DFT results

At the r²SCAN level, an ultrathin sheet of TaNbS2Se2 (ε_biax = +1.6% in plane) shows a density of states N(E) averaged over approximately EF ± 0.2 eV of 0.502 states/eV per atom. At the AM05 level, Ba2TiPbO6 in P4/mmm, no. 123 shows a direction-averaged hole mass mh (harmonic mean) of 1.252 mₑ. At the GGA-PBEsol level, Li2BaTa2O7 in I4/mmm, no. 139 shows a C13 of 64.72 GPa, a C33 of 96.30 GPa, a C44 of 81.96 GPa, a Hill-averaged Poisson ratio of 0.216, a vL (polycrystal) of 5.594 km s⁻¹ and a polycrystalline transverse sound velocity of 3.367 km s⁻¹. At the GGA-PBE level, Al3PAs2 in Imm2, no. 44 shows a calculated band gap of 1.47 eV. According to GGA-PBE, chromium monosilicide in P63/mmc, no. 194 has a density of states N(E) averaged over approximately EF ± 0.2 eV of 0.520 states/eV per atom, a mean magnitude of the group velocity on the Fermi surface of 2.216 10⁵ m/s, a spin polarisation near the Fermi level of 48.74 %, a largest local magnetic moment (spin contribution) of 1.847 μB and a ΔE relative to P213 of 739.5 meV per atom. According to HSE06@PBE, InGaBP3 in Cm, no. 8 has a calculated band gap of 0.94 eV. According to GGA-PBE, GaAlAs2 in P3m1 (remark: doubtful) has a static dielectric constant κ of 14.3. According to rigid-ion Morse (force field), AlSc3O6 in R3, no. 146 (ε_[0001] = -3%, uniaxial) has a volume per atom of 10.8 Å^3/atom. At the GGA-PBE level, MgCdF4 in Cmmm (+1% biaxial strain in the (001) plane, other dimensions held) shows a calculated band gap of 4.05 eV. At the GGA-PBE level, LaNi4Cu in P-6m2, no. 187 (ε_[0001] = +1%, uniaxial) shows a density of states N(E) averaged over approximately EF ± 0.2 eV of 0.939 states/eV per atom, a spin polarisation near the Fermi level of -30.74 % and a largest local magnetic moment (spin contribution) of 0.157 μB. According to GGA-PBE, TiNb in Cmmm (+1% biaxial strain in the (010) plane) has a density of states N(E) averaged over approximately EF ± 0.2 eV of 1.755 states/eV per atom, a mean magnitude of the group velocity on the Fermi surface of 3.526 10⁵ m/s, a strain energy per atom of 1.355 meV per atom and an average in-plane stress (tensile positive) of 1.575 GPa. At the GGA-PBEsol level, an ultrathin sheet of platinum diselenide shows a calculated minimum vertical band gap of 1.529 eV. At the GGA-PBEsol level, BaPd2As2 in P4/mmm, no. 123 shows a unit-cell parameter a of 4.328 Å, a unit-cell edge length c of 5.650 Å, a density ρ of 7.845 g/cm3, a nearest-neighbor distance averaged over all atoms of 2.719 Å and a d_min(Pd–any atom) of 2.549 Å. Measurements on it find a = 4.346, c = 5.758 Å (CeMg2Si2 type). According to AM05, BaTiO3 in I4/m has a calculated band gap of 2.76 eV. In experiments on BaTiO3 (tetragonal, P4mm), the band gap is 3.3 eV. According to GFN1-xTB (tight binding), osbornite (titanium nitride) (ε_[001] = +3%, uniaxial) has a strain energy per atom of 6.945 meV per atom and a longitudinal stress in uniaxial tension (+) or compression (−) of 7.285 GPa. According to GGA-PBE, RbScH4 in I-4m2, no. 119 has a formation energy per atom of -0.12 eV/atom. According to PET-OMAD-S (machine-learned potential), Al2PSb in R3m, no. 160 (under biaxial strain of -1.5% in the (10-10) plane) (remark: without LO-TO splitting) has a maximum zone-center phonon frequency (no LO-TO splitting) of 423 cm-1. According to AM05, SrPbPBr in Pmm2 (on the lattice of BaPbPBr) (remark: doubtful: the gap is so narrow that the bands may be crossed or inverted) has a calculated band gap of 0.13 eV. According to MACE-MPA-0 (machine-learned potential), GeSi3O8 in P3, no. 143 has a volume per atom of 16.8 Å^3/atom. According to rigid-ion Morse (force field), SnSi3O8 in C2, no. 5 has a volume per atom of 14.8 Å^3/atom. At the PET-OMAD-S (machine-learned potential) level, Lu4IrAuAg2 in R-3m, no. 166 shows a C44 of 31.98 GPa. According to GGA-PBEsol, ZrSnGeSi3N8 in R3m, no. 160 (ε_[0001] = +1.2%, uniaxial) has a direction-averaged hole mass mh (harmonic mean) of 0.425 mₑ, a strain energy per atom of 1.435 meV per atom and a longitudinal stress in uniaxial tension (+) or compression (−) of 3.803 GPa. According to PBE+D3, Mg2CdZnO4 in I4/mmm, no. 139 has a direction-averaged hole mass mh (harmonic mean) of 0.709 mₑ. According to r²SCAN, SnPbZrTiO6 in Imm2 (+2.4% biaxial strain in the (001) plane) has a volume per atom of 13.8 Å^3/atom.